DFT results

Calculations on Sc₂Pd₃In (space group P3̄m1, #164) with r²SCAN yield an average interband ε₂ between 800 and 2500 nm of 35.

Calculations on LaPdSn₅ (space group P4/mmm, #123) with r²SCAN yield a La 5d contribution to N(EF) in states per eV per La atom of 0.53, a La 4f contribution to N(EF) in states per eV per La atom of 0.20, a Pd 4d contribution to N(EF) in states per eV per Pd atom of 0.27, a Sn 5s contribution to N(EF) in states per eV per Sn atom of 0.11 and a Sn 5p contribution to N(EF) in states per eV per Sn atom of 0.39.

With r²SCAN, we obtain for DyP₅ (space group P2₁/m, #11) an incompressibility of 71 GPa.

With r²SCAN, we obtain for Y₃NiSn₅ (space group P6̄2m, #189) an Y 4d contribution to N(EF) in states per eV per Y atom of 0.86, a Ni 3d contribution to N(EF) in states per eV per Ni atom of 0.53, a Sn 5s contribution to N(EF) in states per eV per Sn atom of 0.096 and a Sn 5p contribution to N(EF) in states per eV per Sn atom of 0.35.

Calculations on Ba₂NpS₆ (space group P4₂/nmc, #137) with r2SCAN+rVV10 yield an average volume per atom of 25.8 Å^3/atom.

With r²SCAN, we obtain for AgInGeS₃ (space group Cmcm, #63) an average atomic basin volume of silver from Bader analysis of 21.9 Å^3, an average atomic basin volume of indium from Bader analysis of 14.8 Å^3, an average atomic basin volume of germanium from Bader analysis of 18.1 Å^3 and an average atomic basin volume of sulfur from Bader analysis of 25.2 Å^3.

Calculations on C₆H₈AuN₃ (space group C2/m, #12) with r2SCAN+rVV10 yield an average Bader charge of Au of 0.23 e, an average Bader charge of C of 0.53 e, an average Bader charge of N of -1.37 e and an average Bader charge of H of 0.08 e.

Calculations on Y₃Cu₂Sn₄ (space group C2/m, #12) with r²SCAN yield a calculated E_gap of 0.00 eV.

With r²SCAN, we obtain for CrSi (space group P213) a bare Drude plasma energy of 2.03 eV, a lowest volume plasmon energy Ep of 21.47 eV, a fraction of incident sunlight absorbed by an opaque specimen of 49 %, a visible light transmission (VLT) through a 10 nm film of 23 % and an average interband ε₂ between 800 and 2500 nm of 29.

Calculations on Ba₂CrTaS₆ (space group Fm3̄m, #225) with HSE06 yield a calculated E_gap of 1.26 eV.

Calculations on Y₄SbSe₃ (space group I4/mmm, #139) with r2SCAN+rVV10 yield an electronic density of states at the Fermi level N(EF) of 0.46 per eV per atom.

Calculations on Ti₂CoRh (space group P4/mmm, #123) with r²SCAN yield a C11 of 282 GPa, a C12 of 125 GPa, a C13 of 139 GPa, a C33 of 291 GPa, a C44 of 81.7 GPa and a C66 of 78.2 GPa.

Calculations on Sc2SbTe (space group P63/mmc) with r2SCAN+rVV10 yield a G-modulus of 42.5 GPa, a Young's modulus of 106 GPa, a Poisson's coefficient ν of 0.25, a theoretical density of 5.58 g/cm^3, a bulk modulus (K) of 71.6 GPa and a universal anisotropy index A^U of 0.53.

Calculations on InPa(BO₃)₂ (space group C2/c, #15) with r2SCAN with spin–orbit coupling yield a r2SCAN+SOC band gap of 1.81 eV.

With r²SCAN, we obtain for ScNiRuGa (space group F4̄3m, #216) an average volume per atom of 14.1 Å^3/atom.

Calculations on Hf₂ZnGa (space group Amm2, #38) with r²SCAN (remark: metallic, and in good metals electrons carry most of the heat) yield a Pugh's ductility index (B/G) of 1.76, a longitudinal acoustic velocity of 4.49 km/s, a transverse sound velocity of 2.55 km/s, a mean sound velocity vm of 2.84 km/s, a Debye temperature TD of 321 K and a theoretical minimum κL of 0.77 W/m·K.